[HSE06@PBE] monoclinic HfO2 (P21/c), (001) surface, 7.9 Å film: ionization potential = 8.4 eV
[optB86b-vdW] tetragonal Bi2OS2 (No. 129), two-dimensional (2D) nanosheet, 2-layer: ionization potential = 5.2 eV
[TPSS] rutile GeO2 (P42/mnm), (101) surface, 9.7 Å film: ionization potential = 7.4 eV
[HSE06] CaBr2, (001) film, about 11 Å thick: ionization potential = 7.1 eV